First-principles data

DFT (r2SCAN) predicts that YPdZn (100) in Pnma, no. 62 (Y termination above Zn) has a surface formation energy of 1.4 J/m2. DFT (r2SCAN) predicts that Zn2GeSiN4 (100) in P2_1, no. 4 (ZnGeN termination above N) has an outward relaxation of surface Zn atoms relative to the slab center of 0.22 Å, an outward relaxation of surface Ge atoms relative to the slab center of 0.21 Å and an outward relaxation of surface N atoms relative to the slab center of -0.36 Å. DFT (r2SCAN) predicts that Va_Ni^{0} in Ni3P in Pnma, no. 62 (Wyckoff position 8d at (0.17, 0.06, 0.62), in the Ni-rich limit) has a formation energy E_f of 0.7 eV. r2SCAN with HSE06 band edges gives Va_Ba in BaMgO2 in Cmcm, no. 63 (remark: further charges may be stable) a no. of unpaired electrons for defect charge 0 of 0.00, a no. of unpaired electrons for defect charge -1 of 1 and a no. of unpaired electrons for defect charge -2 of 0.00.